DFT results

orthorhombic SnPbS2 (Amm2), biaxially strained by +0.5% in the (001) plane
functional: MS0
direction-averaged hole mass mh (harmonic mean): 0.204 m_0

MgY2O4 (Cmce)
functional: DFT-HSE06
remark: doubtful
direction-averaged hole mass mh (harmonic mean): 1.741 m_0

Al5GaP5As (Pmm2), +6.75% shear strain between [001] and [010]
functional: SCAN+rVV10
direction-averaged hole mass mh (harmonic mean): 0.334 m_0

Pb5ZnSe6 (C2/m)
functional: DFT-r2SCAN
direction-averaged hole mass mh (harmonic mean): 0.317 m_0

orthorhombic LuLaS3 (Pnma)
functional: DFT-PBEsol
direction-averaged hole mass mh (harmonic mean): 0.466 m_0

BeZn5S5Se (P3m1)
functional: HLE17
direction-averaged hole mass mh (harmonic mean): 0.550 m_0

trigonal Sn3Zr2S4Se6 (P3m1)
functional: SG4
remark: doubtful: the gap is so narrow that the bands may be inverted
direction-averaged hole mass mh (harmonic mean): 0.257 m_0

trigonal ZnMg5Se3Te3 (P3m1), biaxially strained by +1.5% in the (11-20) plane
functional: DFT (LDA)
direction-averaged hole mass mh (harmonic mean): 0.331 m_0